Computed values

Crystal & Space group & Case & Functional & Remark & Result \\
\hline
Ag2CdSiSeTe3 & Cm & neutral Si vacancy, 32-atom cell & r²SCAN & - & average outward relaxation of the first-neighbor shell around the defect -0.206 Å; largest host-atom relaxation distance 0.351 Å \\
PoS & P1, #1 & neutral Po vacancy (V$_{Po}$) (1-fold site), simulation box of 24 atoms & PBEsol & doubtful: a label or description may not fit the structure that was computed & average outward relaxation of the first-neighbor shell around the defect -0.356 Å \\